Computed values

orthorhombic Pr2Ti3O9 in #74
functional: HSE06 hybrid DFT
remark: 4f levels left out
calculated energy gap: 3.76 eV

tetragonal V5FeNi2 in #115
functional: r2SCAN meta-GGA
atomic volume: 12.3 Å³/atom

cubic Sr2Sb2O7 (strontium pyroantimonate) in #227
functional: r2SCAN meta-GGA
ΔHf: -2.25 eV per atom

trigonal NiTi4Te8 in #156, (0001) face, slab: large
functional: the study of adsorption in BEEF-vdW (on RPBE's structures)
standard deviation of the chlorine adsorption energy over the BEEF-vdW ensemble: 0.13 eV

hexagonal Zr6ZnSb2 in #189, (21-30) face
functional: r2SCAN meta-GGA
surface energy σ: 1.75 J/m2

tetragonal AlTiO3F in #84
functional: r2SCAN meta-GGA
ΔHf: -3.38 eV per atom

orthorhombic KLiSr2(O2)F4 in #36
functional: r2SCAN+rVV10
atomic volume: 14.9 Å³/atom

orthorhombic Ni2SiP in #61, (010) face
functional: the study of adsorption in HSE06 (starting from r2SCAN's structures)
E_ads(Cl) from HSE06: -0.50 eV
OH adsorption energy (HSE06): -0.49 eV
difference in adsorption energy (Cl minus OH) at the HSE06 level: -0.01 eV